With r2SCAN meta-GGA, we obtain for a neutral vacant nitrogen site (next to 4 Ti and 2 Zr) in tetragonal CrTi2ZrN4 (space group P4/mmm, no. 123) (32-atom supercell, referenced to the pure elements) a defect formation energy of 3.1 eV.
Calculations on orthorhombic Cs8SeCl5Br2 (space group Imma, no. 74) (intermediate pair) with r²SCAN+D3(BJ)-ATM yield a total magnetic moment per cell of 2 Bohr magnetons and a maximum spin magnetic moment on a single atom of 0.866 Bohr magnetons.
With MS1, we obtain for substitutional silver in cubic Mo (space group Im-3m, no. 229) (on 1 of 32 sublattice sites) (remark: doubtful: it includes the strain energy of another functional's geometry) a substitution energy E_sub of 1.7 eV.
With r2SCAN meta-GGA, we obtain for a zinc substitutional on tin in tetragonal Sr2SnO4 (space group P42/ncm, no. 138) (on 1 of 4 sublattice sites) a total magnetic moment per cell of 1.999 Bohr magnetons and a maximum spin magnetic moment on a single atom of 0.378 Bohr magnetons.
With r2SCAN meta-GGA, we obtain for an aluminum substitutional on zinc (5-fold site) in orthorhombic Sr2ScPt4Zn3 (space group C222, no. 21) (on 1 of 9 sublattice sites) an electronic DOS in a window of about ±0.4 eV centered on the Fermi energy of 0.409 states/eV per atom.
With DFT-LDA, we obtain for a neutral Cu-on-Ir antisite in IrAgCu6 (space group P4/mmm) (32-atom cell) an electronic DOS in a window of about ±0.4 eV centered on the Fermi energy of 0.483 states/eV per atom.
Calculations on a two-dimensional (2D) nanosheet of monoclinic TaMoReS6 (space group Cm, no. 8) (number of layers: 1) with DFT-LDA yield an ionisation energy of 5.8 eV.
Calculations on trigonal Hf3NbAl2 (space group P-3m1, no. 164) with HSE06 hybrid DFT yield an electronic DOS in a window of about ±0.2 eV centered on the Fermi energy of 0.720 states/eV per atom.
With r²SCAN+rVV10, we obtain for BaCo2O3 (space group P2/m) an electronic DOS in a window of about ±0.4 eV centered on the Fermi energy of 0.399 states/eV per atom, a spin polarization near the Fermi level of -54.15 % and a maximum spin magnetic moment on a single atom of 0.985 Bohr magnetons.
Calculations on InGaTe3 (space group Cc) with r2SCAN meta-GGA yield a calculated lowest direct band-gap energy E_dir of 1.065 eV.
Calculations on a neutral Ru-on-Nb antisite in YNb2Ru3 (space group P4/mmm) (24-atom cell, from the pure elements) with r²SCAN+D3(BJ) yield a defect formation energy of 1.8 eV.
Calculations on the monoclinic Ga2SSeTe (010) surface (space group Cm, no. 8) (9.7 Å slab) with GGA-PBEsol yield an ionisation energy of 5.4 eV.